DFT results

At the PBEsol+D3(BJ) level, AgNO3 (#167) shows an energy relative to the R3c structure of 0.160 meV/atom.